At the PET-OMat-S (machine-learned potential) level, Ru5NiAl6 in Cmmm shows a formation energy per atom of -0.66 eV atom⁻¹. According to MACE-MPA-0 (machine-learned potential), Sc3CoGa in P6_3/mmc has a formation energy per atom of -0.33 eV atom⁻¹. According to PBEsol, Fe6Cu3PdNi2 in P4/mmm has a formation energy per atom of 0.08 eV atom⁻¹. According to rev-vdW-DF2, W2HfS2Se4 in P3m1 has a formation energy per atom of -0.79 eV atom⁻¹. At the r2SCAN+D3(BJ)-ATM level, C10H12P2O4 in P-1 shows a formation energy per atom of -0.29 eV atom⁻¹. At the PBEsol level, Ag2ZnGeS4 in I-42m shows a formation energy per atom of -0.37 eV atom⁻¹. Measurements on Ag2ZnGeS4 (phase not stated) find a formation enthalpy of -449.2 kJ/mol, or -0.582 eV/atom (298.15 K, from equilibrium with GeS, GeS2 and ZnS, extrapolated from about 500 K, EMF of galvanic cells). According to MACE-MPA-0+D3(BJ) (machine-learned potential), SrCaSb4O8 in Cm has a formation energy per atom of -2.10 eV atom⁻¹. According to RPA@r2SCAN, Hf3Mn2Pd in P4/mmm has a formation energy per atom of -0.37 eV atom⁻¹. According to r2SCAN, MnNi8Cu2 in C2/m has a formation energy per atom of -0.03 eV atom⁻¹. According to PET-OMat-S (machine-learned potential), BaScCuTe2Se in Cmc2_1 has a formation energy per atom of -1.25 eV atom⁻¹. At the SCAN+rVV10 level, Fe3Ni2 in P4/mmm (remark: doubtful: it includes the strain energy of another functional's geometry) shows a formation energy per atom of -0.10 eV atom⁻¹. At the optB88-vdW level, Mo2CoAg in Pmm2 (remark: doubtful: it includes the strain energy of another functional's geometry) shows a formation energy per atom of 0.39 eV atom⁻¹. According to PBE+U, Rb2Ni2ZnO4 in C2/c has a formation energy per atom of -1.32 eV atom⁻¹. According to HSE06, In4GaAsSb4 in Imm2 (remark: doubtful: it includes the strain energy of another functional's geometry) has a formation energy per atom of -0.24 eV atom⁻¹. At the WC level, ScPt5Sb in P4/mmm (remark: doubtful: it includes the strain energy of another functional's geometry) shows a formation energy per atom of -0.76 eV atom⁻¹. At the r2SCAN level, SnGe3S4 in Pmmm (remark: doubtful: it includes the strain energy of another functional's geometry) shows a formation energy per atom of -0.20 eV atom⁻¹. According to PBEsol, Ba3Ni2O5 in Immm has a formation energy per atom of -1.93 eV atom⁻¹. According to MACE-MPA-0 (machine-learned potential), Hf2Co3Ga in R-3m has a formation energy per atom of -0.45 eV atom⁻¹. At the PBEsol level, Sr2Au3AlGa4 in P-4m2 shows a formation energy per atom of -0.58 eV atom⁻¹. At the HSE06 level, Cs2PbF6 in Fm-3m (remark: doubtful: it includes the strain energy of another functional's geometry) shows a formation energy per atom of -2.47 eV atom⁻¹. At the PBEsol level, Gd3Pd3AlGa2 in Amm2 shows a formation energy per atom of -0.88 eV atom⁻¹. At the PET-MAD-S 1.6 (machine-learned potential) level, Zr3MoC4 in I4/mmm shows a formation energy per atom of -0.75 eV atom⁻¹. According to HSE06, HfPd2CoSi4 in Pm (remark: doubtful: it includes the strain energy of another functional's geometry) has a formation energy per atom of -0.47 eV atom⁻¹. At the WC level, AgAlSTe in I2_12_12_1 (remark: doubtful: it includes the strain energy of another functional's geometry) shows a formation energy per atom of -0.51 eV atom⁻¹. According to PBEsol, Ta3Ru3AgAl in Pmm2 has a formation energy per atom of -0.05 eV atom⁻¹. At the MACE-MPA-0 (machine-learned potential) level, Zr4ZnCdS in P-1 shows a formation energy per atom of -0.53 eV atom⁻¹. According to PET-MAD-S 1.6 (machine-learned potential), NaBi2S3F in P2_1/m has a formation energy per atom of -1.09 eV atom⁻¹. At the RPA@r2SCAN level, Na2HI in P4/mmm shows a formation energy per atom of -0.78 eV atom⁻¹. According to r2SCAN+D3(BJ), NbSn2Se6 in C2/m has a formation energy per atom of -0.56 eV atom⁻¹. At the HSE06 level, Y8Ni in P-62m (remark: doubtful: it includes the strain energy of another functional's geometry) shows a formation energy per atom of -0.08 eV atom⁻¹. At the LDA level, Ga4SbBi3 in P-43m shows a formation energy per atom of -0.02 eV atom⁻¹. At the MS-B86bl level, Pt2Co5Cu in Cmmm (remark: doubtful: it includes the strain energy of another functional's geometry) shows a formation energy per atom of -0.06 eV atom⁻¹.